Calculated properties

formula, symmetry, case, functional, result
Heusler Co2MnSi, Fm-3m, transition: Curie, "PBE force theorem, mean field", Curie temperature T_C in the mean-field approximation (force theorem) 1305 K
terbium palladium silicide (Tb2PdSi3), "Fmmm, #69", -, GGA-PBE, formation energy -0.91 eV atom⁻¹
chromium vanadium oxide (Cr2VO6), "P2_1/c, #14", -, r2SCAN+U, net spin moment 0.56 μB/atom
barium copper sulfide (BaCu2S2), "Fmmm, #69", -, r²SCAN, density 5.01 g cm⁻³; E_hull (compound itself excluded from the hull) 62 meV/atom; cohesive energy E_c 4.21 eV atom⁻¹
Fe4B6O13, P1, -, r2SCAN+U, formation energy -2.20 eV atom⁻¹
lithium barium vanadium oxide (LiBaVO4), "P6_3, #173", -, GGA-PBE, formation energy -2.68 eV atom⁻¹
thallium hafnium fluoride (Tl2HfF6), "C2/c, #15", -, r2SCAN+rVV10, density 8.43 g cm⁻³; E_hull (compound itself excluded from the hull) -25 meV/atom; cohesive energy E_c 5.06 eV atom⁻¹
HgGaBS4, I-4, -, r2SCAN+rVV10, density 5.06 g cm⁻³; E_hull (compound itself excluded from the hull) 11 meV/atom; cohesive energy E_c 3.73 eV atom⁻¹